NaIrF₆ in R3̄m by mTASK => largest spin moment on one atom 1.419 μB